Simulation summary

ilmenite-type magnesium metagermanate (#148), uniaxially strained by +0.5% along [0001] by r2SCAN meta-GGA -> electron effective mass 0.36 m_0
orthorhombic Ti3Ta2NbGe4 (#38), under biaxial strain of +2% in the (001) plane, other dimensions fixed by PET-MAD-S 1.6 (machine-learned potential) -> elastic strain energy 12.61 meV per atom, ⟨σ∥⟩ (tension positive) 5.993 GPa
HgZn5S4Te2 (R3) by DFT (PBEsol) -> heat of formation -0.54 eV/atom
FeRh4ZnIn2 (P4/mmm) by DFT (PBEsol) -> electronic density of states near the Fermi level (within about 0.2 eV) 0.294 states/eV per atom, spin polarization P close to the Fermi level -37.87 %, largest single-site spin moment (m_max) 3.217 μ_B, E_MAE (easy axis > 0) -0.013 meV per atom, uniaxial magnetocrystalline anisotropy constant Ku (positive for easy axis) -0.145 MJ/m³, orbital moment of the most magnetic element 0.071 μ_B
monoclinic Cd3Y4Fe2 (#10), FM spin arrangement by HSE06 hybrid DFT -> electronic density of states near the Fermi level (within about 0.4 eV) 0.543 states/eV per atom, spin polarization P close to the Fermi level -5.06 %, largest single-site spin moment (m_max) 2.493 μ_B
monoclinic Y2Mn2Ga2B (#12), ε_biax = +1% in the (100) plane by HSE06 hybrid DFT -> calculated bandgap energy 0.00 eV
cubic Li4HF3 (#221) by PET-MAD-S 1.6+D3(BJ) (machine-learned potential) -> mean atomic volume 7.8 Å3/atom
C2Cl4N3P (Cmcm) by HSE06+BSE -> binding energy of the lowest zero-momentum exciton 2.320 eV, lowest dipole-allowed exciton energy 3.446 eV
CsErO2 (R-3m) by r2SCAN+SOC -> total magnetic moment per atom 0.74 Bohr magnetons per atom
monoclinic Ta3RhCo4Ir4 (#10) by PET-OMat-S (machine-learned potential) -> bulk modulus B0 269 GPa
orthorhombic Ti2W10Al3Cu (#42), ε_biax = +1.5% in the (001) plane by r2SCAN meta-GGA -> length of lattice vector a 10.13 angstrom, cell parameter along the b axis 10.14 angstrom, length of lattice vector c 9.728 angstrom, volumetric mass density 13.83 g/cm3, mean distance to the closest neighbouring atom 2.552 angstrom, d_min(Cu–first shell) 2.721 angstrom
trigonal Sc2AuGe3 (#156) by r2SCAN meta-GGA -> mean atomic volume 18.4 Å3/atom
tetragonal ordered Ba0.5Sr0.5HfO3 (#123) by SevenNet-l3i5+D3(BJ) (machine-learned potential) -> mean atomic volume 14.3 Å3/atom
LiSc2BiO6 (R3), -2.25% biaxial strain in the (0001) plane, other dimensions held by r2SCAN meta-GGA -> calculated minimum direct band gap 2.965 eV
Ba2BiH (P4/nmm) by r2SCAN meta-GGA -> calculated minimum direct band gap 0.936 eV
hexagonal Hf4MgN2Te (#187) by LAK -> electronic density of states near the Fermi level (within about 0.2 eV) 0.425 states/eV per atom
monoclinic ordered MgS0.4Se0.2Te0.4 (#8) by PET-OMAD-S (machine-learned potential) -> bulk modulus B0 44 GPa
Ga3Al5P7As (R3m) by BEEF-vdW -> calculated bandgap energy 1.64 eV
orthorhombic Nb4Ni (#69) by SevenNet-0 (machine-learned potential) -> mean atomic volume 16.8 Å3/atom
hexagonal NaICl2 (#194) by r2SCAN meta-GGA -> mean atomic volume 31.9 Å3/atom
orthorhombic FeMnNi3 (#63), at 10 gigapascals by DFT (PBEsol) (remark: doubtful: it relaxed to a cell whose proportions differ from the given one's by over 8%) -> mean atomic volume 10.1 Å3/atom
tetragonal ZrVNbSb (#139) by SevenNet-l3i5 (machine-learned potential) (remark: without LO-TO splitting) -> highest optical phonon frequency at Γ 283 cm⁻¹
monoclinic MgCd2Te3 (#8), Imm2-ordered by DFT (PBEsol) -> ΔE relative to the Cc configuration -0.029 meV per atom
Cs2TiBr4I2 (Immm) by r2SCAN meta-GGA -> mean atomic volume 38.3 Å3/atom
tetragonal HfFe2Pd9 (#123), ε_biax = +1% in the (110) plane by DFT (PBEsol) -> electronic density of states near the Fermi level (within about 0.4 eV) 0.846 states/eV per atom, spin polarization P close to the Fermi level -35.37 %, largest single-site spin moment (m_max) 3.400 μ_B, elastic strain energy 3.038 meV per atom, ⟨σ∥⟩ (tension positive) 3.349 GPa
monoclinic LuNiF5 (#15) by HSE06 hybrid DFT -> largest single-site spin moment (m_max) 1.805 μ_B
tetragonal TiAgGe2 (#129) by r2SCAN meta-GGA -> volumetric mass density 7.548 g/cm3, mean distance to the closest neighbouring atom 2.700 angstrom, length of lattice vector a 3.768 angstrom, length of lattice vector c 9.327 angstrom, ⟨dNN⟩ (Ti site, 12-fold coordination) 2.914 angstrom
BaSrAgBi (F-43m) by DFT (PBEsol) -> aggregate compressional wave velocity VP 2.959 km/s, shear sound speed (polycrystalline) 1.689 km/s, θD^el 173.8 K
tetragonal FePt4Zn (#123) by DFT (PBEsol) -> length of lattice vector a 2.747 angstrom, length of lattice vector c 11.24 angstrom, volumetric mass density 17.66 g/cm3, mean distance to the closest neighbouring atom 2.635 angstrom
monoclinic BaFe2As4O14 (#15) by DFT (PBEsol) (remark: not the ground state) -> largest single-site spin moment (m_max) 3.940 μ_B
antiperovskite Ba3SnO (#221), uniaxially strained by -3% along [001] by r2SCAN meta-GGA -> lowest q = 0 optical phonon frequency ν_opt (minus sign if imaginary) 37.84 cm⁻¹
monoclinic ordered Sn0.5Ge0.5Se (#11) by DFT-LDA (remark: doubtful: it includes the strain energy of another functional's geometry) -> ΔE relative to the P21/c configuration 8.893 meV per atom